ωB97M-V//r2SCAN+rVV10 predicts that H2O adsorbed on a full inhibitor layer of aniline (bound by aniline + OH* → C6H6N* + H2O; 4.5 per nm²) on a-Al2O3 with a surface OH coverage of 7.2 per nm² (surface cell area 1.11 nm²) (remark: r2SCAN+rVV10 missed its lab check on layers' densities and losses; one patch of a glass that a learned potential made; the slab has a lower form) has a molecular adsorption energy (negative if bound) of -0.89 eV. ωB97M-V//r2SCAN+rVV10 gives SiH4 adsorbed on 2×1-reconstructed Si(100) with both atoms of each dimer terminated by one Cl apiece (surface cell area 1.18 nm²) (remark: not checked against measurements) a molecular adsorption energy (negative if bound) of -0.15 eV. optB88-vdW//r2SCAN+rVV10 predicts that H2 adsorbed on a full inhibitor layer of hexafluoroacetylacetone (enol) (bound by Hhfac → C5HO2F6* + ½ H2; 2.0 per nm²) on clean W(110) surface (surface cell area 1.48 nm²) (remark: r2SCAN+rVV10 missed its lab check on layers' densities and losses; the adsorbed molecule has a nearly broken bond) has a molecular adsorption energy (negative if bound) of -0.44 eV. HSE06-D3(BJ)//r2SCAN+rVV10 predicts that MoF6 adsorbed on a full inhibitor layer of acetic acid (bound by AcOH + OH* → C2H3O2* + H2O; 3.4 per nm²), less one molecule per cell, on a-SiO2 with a surface OH coverage of 4.1 per nm² (surface cell area 1.45 nm²) (remark: not checked against measurements; one patch of a glass that a learned potential made; the slab has a lower form) has a molecular adsorption energy (negative if bound) of -0.25 eV. HSE06-D3(BJ)//r2SCAN+rVV10 gives dicarbonyl(cyclopentadienyl)(ethyl)ruthenium adsorbed on β-Si3N4(0001) surface terminated with 6.0 OH nm⁻² and 6.0 NH nm⁻² (surface cell area 1.50 nm²) (remark: not checked against measurements; the slab has a lower form) a molecular adsorption energy (negative if bound) of -0.71 eV. optB88-vdW//r2SCAN+rVV10 gives butyl(dimethylamino)dimethylsilane adsorbed on clean Cu(111) surface (surface cell area 1.48 nm²) (remark: not checked against measurements) a molecular adsorption energy (negative if bound) of -1.15 eV. rev-vdW-DF2//r2SCAN+rVV10 gives HfCl4 adsorbed on a full inhibitor layer of trimethoxy(propyl)silane (bound by Si(nPr)(OMe)3 → SiC5H13O2* + CH3O*; 1.7 per nm²) on bare TiN(100) slab (surface cell area 1.78 nm²) (remark: not checked against measurements; its electronic state is in doubt) a molecular adsorption energy (negative if bound) of -0.47 eV. optB88-vdW//r2SCAN+rVV10 gives dichlorobis(cyclopentadienyl)hafnium adsorbed on a-Ta2O5 with a surface OH coverage of 4.7 per nm² (surface cell area 1.27 nm²) (remark: not checked against measurements; one patch of a glass that a learned potential made; the slab has a lower form) a molecular adsorption energy (negative if bound) of -1.58 eV.